Calculated properties

[r²SCAN+rVV10//rev-vdW-DF2] N2H4(ads) → NH2NH(ads) + H(ads) on chd-precovered (1.3 nm⁻²) Ru(0001), 1.59 nm² cell, chd: 1,3-cyclohexadiene (remark: the same calculation in rev-vdW-DF2 missed its lab check on clean surfaces' barriers; the search may have missed a lower arrangement of the layer; the clean surface's cell may differ in width): difference in gas-referenced transition-state energy between the covered and clean surfaces (covered − clean) = 0.29 eV